Simulation summary

LDA (VWN) predicts that trigonal Na2LiFeH6 (space group P-3m1) (↑↑ spin arrangement) has an average DOS within approximately ±0.4 eV of the Fermi level of 0.392 states/eV per atom, a spin polarisation in the vicinity of the Fermi level of -99.22 % and a maximum local spin moment of 1.012 μB. r2SCAN meta-GGA gives monoclinic Fe3Pb4 (space group C2/m) (at the lattice parameters of Fe3Sn4) an average DOS within approximately ±0.4 eV of the Fermi level of 0.507 states/eV per atom and a maximum local spin moment of 2.706 μB. HISS gives triclinic ordered LaFeSi0.5Ge1.5 (space group P-1) an average DOS within approximately ±0.4 eV of the Fermi level of 0.350 states/eV per atom. OFR2 gives trigonal Ga3Al5N7P (space group P3m1) an average DOS within approximately ±0.4 eV of the Fermi level of 0.056 states/eV per atom. rVV10 predicts that triclinic ordered Hf0.25Ti0.25Zr0.5Se0.5Te1.5 (space group P1) has an average DOS within approximately ±0.4 eV of the Fermi level of 0.364 states/eV per atom. HSE06+D3(BJ) gives trigonal Hf2ZrNbS8 (space group P3m1) (uniaxial ε_[1-100] = +1.6%, ε⊥ = 0) (remark: doubtful: the run may have ended in a false, metastable or unconverged electronic or spin state) an average DOS within approximately ±0.4 eV of the Fermi level of 0.154 states/eV per atom. r2SCAN-L gives cubic W4PtGaS8 (space group F-43m) (remark: doubtful: the average over energy may be far from the value at the Fermi level itself, and can even change the other way) an average DOS within approximately ±0.4 eV of the Fermi level of 0.451 states/eV per atom. HSE06 hybrid DFT predicts that tetragonal Ni2PdCuIn8 (space group P422) has an average DOS within approximately ±0.4 eV of the Fermi level of 0.346 states/eV per atom. OFR2 predicts that BaTl2O4 (space group Cmcm) has an average DOS within approximately ±0.4 eV of the Fermi level of 0.234 states/eV per atom. DFT (PBEsol) predicts that NdRh6Ge4 (space group P-6m2) (at 4 GPa) has an average DOS within approximately ±0.4 eV of the Fermi level of 0.408 states/eV per atom. MS0 predicts that tetragonal ordered La2Zn0.5Cd0.5As4 (space group I-42m) has an average DOS within approximately ±0.4 eV of the Fermi level of 0.231 states/eV per atom. DFT (PBEsol) predicts that tetragonal MnFePdNi9 (space group P4mm) has an average DOS within approximately ±0.4 eV of the Fermi level of 1.190 states/eV per atom, a spin polarisation in the vicinity of the Fermi level of -30.87 % and a maximum local spin moment of 3.163 μB. mBEEF gives Fe4Sb5O13 (space group P-1) (on the lattice of Fe4As5O13) an average DOS within approximately ±0.4 eV of the Fermi level of 0.187 states/eV per atom, a spin polarisation in the vicinity of the Fermi level of -99.86 % and a maximum local spin moment of 4.096 μB. r2SCAN+D3(BJ) gives TaW2SnS8 (space group P3m1) (+2% uniaxial strain along [11-20]) an average DOS within approximately ±0.4 eV of the Fermi level of 0.201 states/eV per atom, a ΔE vs. the undeformed cell of 4.385 meV atom⁻¹ and a stress along the uniaxial loading direction (positive for tension) of 3.659 GPa. optPBE-vdW gives trigonal AcRuCoO6 (space group P312) an average DOS within approximately ±0.4 eV of the Fermi level of 0.501 states/eV per atom, a spin polarisation in the vicinity of the Fermi level of 34.20 % and a maximum local spin moment of 1.314 μB. PBEsol+SOC gives Fe10Ga5Sn (space group Immm) an average DOS within approximately ±0.4 eV of the Fermi level of 0.913 states/eV per atom, a maximum local spin moment of 2.168 μB and a largest magnitude of the atomic orbital moment μL of 0.069 μB. N12 predicts that triclinic SrCaIrAuIn4 (space group P1) has an average DOS within approximately ±0.4 eV of the Fermi level of 0.474 states/eV per atom. WC predicts that Ti3CrCN (space group Amm2) (spins up-up-down) has an average DOS within approximately ±0.4 eV of the Fermi level of 0.597 states/eV per atom, a spin polarisation in the vicinity of the Fermi level of -0.69 % and a maximum local spin moment of 0.414 μB. HSE06 hybrid DFT predicts that Y4SnPTe2 (space group P2/m) (P2/m order with 46% unlike pairs) has an average DOS within approximately ±0.4 eV of the Fermi level of 0.266 states/eV per atom. rSCAN gives cubic CrAs2 (space group Pa-3) an average DOS within approximately ±0.4 eV of the Fermi level of 0.772 states/eV per atom, a spin polarisation in the vicinity of the Fermi level of 5.45 % and a maximum local spin moment of 3.103 μB. OFR2 gives orthorhombic ordered Hf0.5Ti0.5Pd2 (space group Pmma) (remark: doubtful: the cells may differ in a second way, such as a distortion that only some of them made, so their differences needn't come from the stated change) an average DOS within approximately ±0.4 eV of the Fermi level of 0.556 states/eV per atom. rVV10 predicts that V2MoSe6 (space group P-1) (C2/m order) has an average DOS within approximately ±0.4 eV of the Fermi level of 0.492 states/eV per atom. r2SCAN+D3(BJ) gives monoclinic C16H8Br8GaS4Se8 (space group C2/c) ([001] axis strained uniaxially by +1%) an average DOS within approximately ±0.4 eV of the Fermi level of 0.068 states/eV per atom. HSE06+D3(BJ) gives cubic SbSe2 (space group Pa-3) an average DOS within approximately ±0.4 eV of the Fermi level of 0.662 states/eV per atom. r2SCAN meta-GGA gives hexagonal ordered AlSb0.5As0.5 (space group P-6m2) an average DOS within approximately ±0.4 eV of the Fermi level of 0.294 states/eV per atom. SOGGA11 gives MnCoFe6Pt2Ni6 (space group Cm) an average DOS within approximately ±0.4 eV of the Fermi level of 1.338 states/eV per atom, a spin polarisation in the vicinity of the Fermi level of -15.66 % and a maximum local spin moment of 2.569 μB. DFT (PBEsol) gives monoclinic Gd3SbO3 (space group C2/m) (remark: not the ground state) an average DOS within approximately ±0.4 eV of the Fermi level of 1.838 states/eV per atom, a spin polarisation in the vicinity of the Fermi level of -96.03 % and a maximum local spin moment of 6.818 μB. rev-vdW-DF2 predicts that V2Sn3S2Se8 (space group P3m1) (on the lattice of Ta2Sn3S2Se8) has an average DOS within approximately ±0.4 eV of the Fermi level of 0.461 states/eV per atom, a spin polarisation in the vicinity of the Fermi level of 65.90 % and a maximum local spin moment of 1.311 μB. r2SCAN meta-GGA predicts that trigonal Hf3SnSe3Te5 (space group P3m1) (external pressure of 3 GPa) has an average DOS within approximately ±0.4 eV of the Fermi level of 0.196 states/eV per atom. DFT (PBEsol) predicts that La2Lu2SiGeO (space group Cmmm) has an average DOS within approximately ±0.4 eV of the Fermi level of 0.725 states/eV per atom and a ΔE vs. I4mm order of 0.270 meV atom⁻¹. HSE06 hybrid DFT gives hexagonal TiMo2TaO8 (space group P-6m2) an average DOS within approximately ±0.4 eV of the Fermi level of 0.162 states/eV per atom, a spin polarisation in the vicinity of the Fermi level of -27.29 % and a maximum local spin moment of 0.525 μB. rSCAN predicts that cubic Ti2MoRh (space group Pm-3m) has an average DOS within approximately ±0.4 eV of the Fermi level of 0.728 states/eV per atom.